DFT results

According to HSE06, Sr2Rh5Zn5 (Pmmm) has a D(E) averaged from about 0.4 eV below to about 0.4 eV above EF of 0.351 states/eV per atom.